r2SCAN+rVV10 predicts that HfCp(NMe2)3 adsorbed on hydroxylated monoclinic HfO2(001), with 7.6 bridging OH per nm² (molecular adsorbate, areal density 0.95 nm⁻²) (remark: partly dissociated, with a bond stretched by over 18%; at best metastable, as a reacted form is lower in r2SCAN+rVV10) has a minimum C-Hf distance between adsorbate C and surface Hf of 2.79 Å, a minimum Hf-O distance between adsorbate Hf and surface O of 2.20 Å, a minimum N-Hf distance between adsorbate N and surface Hf of 2.34 Å, a largest change in Hf-C bond length on adsorption of 1.460 Å, a largest change in Hf-N bond length on adsorption of 0.202 Å and a largest change in C-N bond length on adsorption of 0.033 Å.